When a (0001) slab of Fe-Co compound FeCo2 in P-3m1, #164 (slab thickness = 18.5 Å) is calculated with PBE, the magnetic moment per atom is 1.97 μB per atom.
We ran PBE on the (11-20) surface of BaTaSbO6 in P312 (10.7 Å film) (remark: doubtful: it includes the strain energy of another functional's geometry) and found that its surface energy is 0.86 J m-2.
We ran PBE on S3Te in Im-3m, #229 and found that its average DOS within approximately ±0.4 eV of the Fermi level is 0.626 states/eV per atom.
When a (110) slab of BiNbTe4 (bismuth niobium telluride) in Imma, #74 (slab thickness = 8.5 Å) is calculated with PBEsol, the ⟨dNN⟩ is 2.741 Å, the geometric slab thickness excluding atomic radii is 6.151 Å and the minimum distance between any two atoms is 2.628 Å.